1. Ga4ZnCdO8 (C2/m), +1% biaxial strain in the (001) plane, other dimensions held: DFT-PBE (remark: doubtful) hole eff. mass (directional harmonic avg.) 1.706 m0
2. H4MgO2BrCl (Cm): PBE+U (remark: doubtful) hole eff. mass (directional harmonic avg.) 1.583 m0
3. Ge2In2O5 (P-3m1): DFT (LDA) (remark: doubtful: the gap is so narrow that the bands may be inverted) hole eff. mass (directional harmonic avg.) 1.115 m0
4. Ge3Si3N8 (R3): DFT-PBE (remark: doubtful) hole eff. mass (directional harmonic avg.) 1.498 m0
5. As2Se3 (diarsenic triselenide) (C2/m), +2% uniaxial strain along [001], other dimensions held: PBE+D3(BJ) (remark: doubtful: the k-points may have missed a band edge, or a crossing of bands) hole eff. mass (directional harmonic avg.) 0.271 m0
6. TiHfPb2S6 (Pmm2): DFT-PBE (remark: doubtful) hole eff. mass (directional harmonic avg.) 0.622 m0
7. TiSiO4 (I41md), -1.5% biaxial strain in the (100) plane: GLLB-SC hole eff. mass (directional harmonic avg.) 1.799 m0
8. ordered Sc0.5In0.5N (P4/mmm), +1.5% uniaxial strain along [001], other dimensions held: WC hole eff. mass (directional harmonic avg.) 0.521 m0
9. LuYSe2F2 (R-3m): r2SCAN+D3(BJ) hole eff. mass (directional harmonic avg.) 0.433 m0
10. InSc2N3 (P-3m1), +1% uniaxial strain along [0001]: DFT-PBEsol hole eff. mass (directional harmonic avg.) 0.408 m0, elastic strain energy 1.269 meV per atom, σ_uniaxial (tensile > 0) 3.459 GPa
11. CO2 (carbon dioxide) (Ima2): DFT-PBE hole eff. mass (directional harmonic avg.) 2.847 m0
12. Sb2Sn2O7 (Fd-3m): DFT-r2SCAN hole eff. mass (directional harmonic avg.) 2.571 m0
13. LiNaB2O4 (I-4), -3.6% uniaxial strain along [110], other dimensions held: DFT-PBE hole eff. mass (directional harmonic avg.) 3.760 m0, elastic strain energy 9.270 meV per atom, σ_uniaxial (tensile > 0) -9.574 GPa
14. GaIn2Sc2N5 (Cm): DFT-r2SCAN hole eff. mass (directional harmonic avg.) 0.493 m0
15. Al2LuLaO6 (R32): revTPSS hole eff. mass (directional harmonic avg.) 0.887 m0
16. ordered Sn0.25Si0.75S2 (C2), +5.4% shear strain between [010] and [001]: revPBE+D3(BJ) (remark: doubtful: it relaxed to a cell whose proportions differ from the given one's by over 8%) hole eff. mass (directional harmonic avg.) 0.649 m0, elastic strain energy 7.626 meV per atom, shear stress τ 2.079 GPa